Calculated properties

According to ωB97X-D3(BJ), the transition state for the gas-phase protolysis reaction TiCl4 + CH3CH2OH → Ti(CH3CH2O)Cl3 + HCl (reaction path with 2S+1 = 1) has a Ti-Cl distance (breaking bond) of 2.68 Å, a Ti-Cl Mayer bond order (breaking bond) of 0.49, a H-O distance (breaking bond) of 1.29 Å, a H-O Mayer bond order (breaking bond) of 0.31, a Ti-O distance (forming bond) of 1.88 Å and a Ti-O Mayer bond order (forming bond) of 0.77.
At the ωB97X-D3(BJ) level, the abstraction saddle point of the gas-phase reaction Ti(CH3)Cl3 + SiH3 → Ti(CH3)Cl2 + SiH3Cl (doublet reaction channel) shows a Ti-Cl distance (breaking bond) of 2.25 Å, a Ti-Cl Mayer bond order (breaking bond) of 0.95, a Si-Cl distance (forming bond) of 2.82 Å and a Si-Cl Mayer bond order (forming bond) of 0.20.